Simulation summary

According to v2-sregTM, the MgLaYAl(110) surface [No. 216] (10.6 Å film) has a DOS within ~0.2 eV of E<sub>F</sub> of 0.841 states/eV per atom.